r2SCAN+rVV10 gives RbTi3O5N (space group Immm) a density of 3.93 g/cm³, an energy above competing phases of 13 meV/atom and a cohesive energy of 6.38 eV/atom. r2SCAN+U+rVV10 gives CsWMoCl7 (space group P21) a density of 4.18 g/cm³ and an energy above competing phases of 25 meV/atom.